Compound & Functional & Remark & Result \\
\hline
Fm-3m Pt(111)/P-3m1 La$_2$O$_2$S(01-11) stack & r2SCAN+rVV10 & this method failed a lab check: work of separation & work of interfacial separation 1.56 J/m^2 \\
Fm-3m Ag(100) on Fm-3m Pt(100), fit 4 & r2SCAN+rVV10 & - & work of interfacial separation 3.29 J/m^2; shortest distance across the interface 2.66 Å; work function of Ag minus that of Pt -1.59 eV \\
I-42m Cu$_2$HgGeS$_4$(103)/I-42d CuGaS$_2$(103) stack, fit 2 & r2SCAN+rVV10 & - & work of interfacial separation 1.50 J/m^2; shortest distance across the interface 2.25 Å; interface dipole Δ -0.645 eV \\
Im-3m Na(110) on F-43m YPtSb(110), fit 2 & r2SCAN+rVV10 & this method failed a lab check: work of separation & work of interfacial separation 1.07 J/m^2 \\
F-43m TiPtGe(110)/Pm-3m BaZrO$_3$(110) stack & r2SCAN+rVV10 & - & work of interfacial separation 2.52 J/m^2; shortest distance across the interface 1.81 Å; interface dipole Δ 1.09 eV \\
Ia-3 Sc$_2$O$_3$(110)/Fm-3m ZrO$_2$(110) stack & r2SCAN+rVV10 & - & work of interfacial separation 3.18 J/m^2; shortest distance across the interface 2.04 Å; interface dipole Δ -0.169 eV \\
R-3m CsICl$_2$(12-32)/F-43m InP(110) stack & r2SCAN+rVV10 & - & work of interfacial separation 0.343 J/m^2; shortest distance across the interface 2.08 Å; interface dipole Δ -0.388 eV \\
Fm-3m Ni(100)/P4$_2$/nmc ZrO$_2$(001) stack & r2SCAN+rVV10 & this method failed a lab check: work of separation & work of interfacial separation 2.08 J/m^2 \\